Cu2ZnSiS4 (Pnma), P substituting for S (P_S)
functional: the study of a defect (r2SCAN, along one configuration coordinate)
width of the defect's emission band at half its height, at 300 K: 0.20 eV